P1 Pt5 Zn1(101) surface (space group P4/mmm), Pt termination above Pt and ZnP
functional: DFT (r2SCAN)
WF: 5.03 eV